Q: What does LAK ΔSCF on r2SCAN geometries give for a Ga atom (neighbours O at 1.82, 1.87 and 1.87 Å; H at 1.53 Å; nearest metal Ga at 3.13 Å; 1.53 Å from the defect) at interstitial H (charge -1; as H on metal; nearest metals Ga at 1.5 Å, In at 2.2 Å, Ga at 2.7 Å, Ga at 3.1 Å and Ga at 3.2 Å) in a-InGaO (In:Ga = 1:5) (remark: not checked against measurements; a learned potential made the glass; usually not the lowest form at this charge; without the cell's charged background, about 0.2 eV higher per unit of positive charge)?
A: The core-level Ga 2p binding-energy shift (relative to its element's mean in the defect-free film) is -0.07 eV.

Task: estimate the HSE06 ΔSCF on r2SCAN geometries result for the $\mathrm{As_{N}}$–$\mathrm{Li_{Ga}}$ center in hexagonal gallium nitride (charge 0, atom: Ga with 3 N at 1.93 to 1.94 Å and 1 As at 2.34 Å, 2.3 Å from the defect) (remark: such values missed their lab check, which had only other elements; HSE06 may give another structure).
Answer: core-level Ga 2p binding-energy shift (relative to the perfect crystal) -0.02 eV